{"compound": "reaction Ru(hfac)2(CO)2(g) + Al(CH3)3(g) → Ru(s) + Al(hfac)(CH3)2(g) + Hhfac(g) + 1/2 C2H4(g) + 2 CO(g)", "system": "Hhfac: hexafluoroacetylacetone (enol), hfac: hexafluoroacetylacetonate", "method": "rev-vdW-DF2", "remark": "this method missed its lab check, putting depositions too far uphill", "reaction energy (electronic) [eV]": 0.49, "Gibbs free energy change at 200 °C for gaseous reactants and products each at 1 bar [eV]": -1.54, "Gibbs free energy change at 300 °C for gaseous reactants and products each at 1 bar [eV]": -1.93, "Gibbs free energy change at 400 °C for gaseous reactants and products each at 1 bar [eV]": -2.32}
{"compound": "Si0.5Ge0.5(100)-(2×1), with one H on each dimer atom, after adsorbing 4.9 HCl per nm²", "system": "cell area 1.23 nm²", "method": "HSE06//r2SCAN+rVV10", "remark": "a rebuilt layer, which a real surface needn't reach; one random arrangement of the alloy; r2SCAN+rVV10 missed its lab check on level shifts", "change in vacuum level on surface modification, aligned to the potential in the slab interior [eV]": 0.57}